monoclinic SnPt4S10 [C2/m], neutral sulfur-site vacancy (V_{S}) (site 4 of 5), 30-atom cell by r²SCAN+D3(BJ) -> average outward displacement of the defect's nearest neighbors -0.024 Å, max. displacement of host atoms 0.080 Å
orthorhombic HfFe5B2 [Immm], chlorine on the boron site (Cl_{B}), 12.5% Cl by DFT-HSE06 -> total spin magnetic moment of the cell 49.7 Bohr magnetons, max. atomic spin moment ms 2.899 Bohr magnetons
Ru2Co2NiAl5, slab model of the (11-20) surface, about 8 Å thick (on the ordered crystal's own axes), with Si for the outermost Al by HISS (remark: doubtful) -> max. atomic spin moment ms 1.670 Bohr magnetons
rhombohedral Co3AuSb12 [R-3], neutral gold antisite on the antimony site (Au_{Sb}) (next to 2 Co), 32-atom cell, from the pure elements by DFT-HSE06 (remark: doubtful: it includes the strain energy of another functional's geometry) -> E_f 1.00 eV
monoclinic Pb3Sn2HgTe6 [Pm], arsenic on the tellurium site (As_{Te}) (next to 5 Pb and 1 Sn), 1 in 12 by DFT-HSE06 (remark: doubtful: it includes the strain energy of another functional's geometry) -> substitutional energy 1.12 eV
tetragonal ordered AlP0.4Sb0.6 [I-4m2], (100) slab, 4.2 Å film by DFT-r2SCAN -> CBM depth below vacuum 3.68 eV
scheelite-type YVO4 by DFT-HSE06 -> calculated largest energy gap near the Fermi level 4.397 eV, calculated electronic gap between occupied and empty levels 4.397 eV [observed: YVO4 (I41/amd): band gap 3.5 eV (host of activated phosphor)]
tetragonal Ta8Mo [I4/mmm], (101) slab, 12.3 Å film by SG4 -> vacuum work function 3.77 eV
tetragonal YCo2P2 [P4/nmm] by DFT-HSE06 -> DOS near EF (about ±0.2 eV) 0.300 states/eV per atom, spin polarization near the Fermi level -6.57 %, max. atomic spin moment ms 1.105 Bohr magnetons
Sc4RuZn [P4/mmm], (110) surface, 9.1 Å film by DFT-r2SCAN -> vacuum work function 3.67 eV
triclinic SiSSe [P-1], chlorine on the sulfur site (Cl_{S}), 1 in 12 by DFT (LDA) (remark: doubtful: it includes the strain energy of another functional's geometry) -> substitutional energy 0.82 eV
trigonal In5AlAs4Sb2 [P3m1], neutral fluorine interstitial defect (F_{i}), 36-atom cell by DFT-r2SCAN -> max. displacement of host atoms 0.288 Å
monoclinic SrVP2O8 [C2/m], neutral strontium-site vacancy (v_{Sr}), 48-atom cell by DFT-PBEsol -> average outward displacement of the defect's nearest neighbors 0.090 Å, max. displacement of host atoms 0.390 Å
tetragonal YCu4AlGa [I-4m2] by vdW-DF-C09 -> DOS near EF (about ±0.4 eV) 0.345 states/eV per atom
tetragonal Hf2Pt9Bi [P4/mmm], neutral platinum-site vacancy (V_{Pt}) (site 1 of 4), 24-atom cell by DFT-r2SCAN -> average outward displacement of the defect's nearest neighbors 0.001 Å, max. displacement of host atoms 0.047 Å
rhombohedral Ti4MoC4N [R-3m], neutral hydrogen interstitial defect (H_{i}), 40-atom cell by DFT-r2SCAN -> max. displacement of host atoms 0.145 Å
orthorhombic MgCrPd6 [Pmmm], copper on the chromium site (Cu_{Cr}), 1 in 4 by DFT-r2SCAN -> DOS near EF (about ±0.4 eV) 0.906 states/eV per atom, spin polarization near the Fermi level 7.83 %, total spin magnetic moment of the cell 3.223 Bohr magnetons, max. atomic spin moment ms 3.497 Bohr magnetons
rhombohedral CsCaI3 [R-3c], (10-10) slab, 10.0 Å film by HISS -> calculated direct gap Eg,dir 5.167 eV
hexagonal TiO2 [P6_3/mmc] by HSE12 -> calculated energy band gap 5.51 eV [observed: TiO2 (phase not stated): band gap 3.05 eV (above 800 K)]
Sc2Rh4Pt2B [I4/mmm], neutral Rh-on-Pt antisite, 36-atom cell, from the pure elements by SevenNet-0 (machine-learned potential) -> E_f 0.29 eV
cubic Ca2HgSn [Fm-3m], silver on the mercury site (Ag_{Hg}), 1 in 8 by DFT-r2SCAN -> substitutional energy 0.52 eV
Mg2STe [R3m], (11-20) surface, 12.8 Å film by DFT-HSE06 -> nearest-neighbor distance averaged over all atoms 2.502 Å, film thickness t from the outermost nuclear positions 11.69 Å, closest atom–atom distance 2.361 Å
inverse Heusler Fe2CoGe, molybdenum on the germanium site (Mo_{Ge}), 25% Mo by PBEsol+DMFT -> long-time d-shell moment in the paramagnet (maximum over sites) 2.538 Bohr magnetons, largest instantaneous d-shell moment m_inst 2.729 Bohr magnetons
trigonal Cd5HgS2Se4 [P3] by r²SCAN+rVV10 -> formation enthalpy -0.67 eV/atom